Simulation summary

Sc3O (P6322, no. 182), neutral interstitial C atom (C_i), 24-atom supercell, O-rich conditions | mBEEF (remark: doubtful: it includes the strain energy of another functional's geometry) | formation energy: -1.30 eV
Zn7BeTe8 (Amm2, no. 38), Al replacing Zn (Al_Zn) (site 1 of 4), substitution level 1/14 | DFT (PBEsol) | substitution energy: 1.27 eV
Bi2In2Cu (C2/c, no. 15), Mg replacing In (Mg_In), substitution level 1/12 | DFT (PBEsol) | substitution energy: -0.27 eV
Mo3Te2Se4 (Cm) | HSE06+D3(BJ) | calculated band gap: 1.26 eV